[rev-vdW-DF2] OH(ads) on (CH3)3CN-precovered Mo(110) with a (CH3)3CN areal density of 2.9 × 10^14 cm⁻², slab cell with a surface area of 1.75 nm² (remark: this method missed its lab check on clean surfaces; the clean surface's cell may differ in width): change in adsorption energy relative to the clean surface (positive = weaker binding) = 0.09 eV
[r²SCAN+rVV10] MgZnSe2 [#115], molybdenum at the zinc position, ordered phase of the alloy: molybdenum Bader net charge at a total defect charge of +2 = 1.31 e, molybdenum Bader net charge at a total defect charge of +1 = 1.19 e, molybdenum Bader net charge at a total defect charge of 0 = 0.97 e, molybdenum Bader net charge at a total defect charge of -1 = 0.60 e
[r²SCAN with a full core hole] amorphous In-Ga oxide (In:Ga = 1:2), O atom (neighbours Ga at 1.84 Å (which has 4 O), In at 2.07 Å (5 O), In at 2.16 Å (6 O)), defect-free, quenched sample 7, 1 eV broadening, energy scale calibrated to ZnO's measured peak (remark: such values missed their lab check; a learned potential made the glass): photon energy at which the O K-edge absorption cross section first reaches 0.25 Mb = 531.94 eV, normalized first moment of the O K-edge XAS spectrum over 528–548 eV = 538.43 eV, photon energy of the 1st of 4 absorption maxima at the oxygen K edge = 533.7 eV, position of the 2nd of 4 oxygen K-edge absorption peaks = 537.4 eV, position of the 3rd of 4 oxygen K-edge X-ray absorption peaks = 539.5 eV, O K-edge XANES peak energy (peak 4 of 4) = 544.5 eV
[r2SCAN] amorphous Ga-Zn mixed oxide with a molar Ga-to-Zn ratio of 1:2, Zn atom (with a share of the trapped electrons; neighbours O at 1.96, 2.00 and 2.17 Å; nearest metal Ga at 2.47 Å; 1.97 Å from the defect) at an O vacancy (charge 0; the missing O was bonded to 1 Ga and 3 Zn; nearest metals Ga at 1.4 Å, Zn at 2.0 Å, Zn at 2.4 Å, Zn at 2.5 Å and Ga at 3.4 Å) (remark: a learned potential made the glass; includes a lasting rearrangement of the glass): increase in s-electron count within the atomic sphere relative to the same atom without the defect = 0.07